We ran DD-r2SCAN on Mn incorporated on the La sublattice (Mn_La) in hexagonal La₂O₃ (net spin 2 μB at charge +2 and 3 μB at charge +1) (remark: one charge is never the lowest (negative U); such values missed their lab check) and found that its emission width at 0 K (electron capture at charge +2) is 0.59 eV.

When the model's 2 Ge atoms bonded to two Si, one Ge and one H in the Si0.25Ge0.75 in a stack of SiO₂/relaxed Si₀.₂₅Ge₀.₇₅(001) is calculated with PBEsol on HSE06 geometries (remark: atoms' shifts narrowly missed their lab check; one small model of the interface; the alloy is an ordered stand-in), the mean initial-state Ge 2p binding-energy shift (relative to the mean line inside the Si0.25Ge0.75) is -0.19 eV, the lowest initial-state Ge 2p binding-energy shift (relative to the mean line inside the Si0.25Ge0.75) is -0.31 eV and the highest initial-state Ge 2p binding-energy shift (relative to the mean line inside the Si0.25Ge0.75) is -0.07 eV.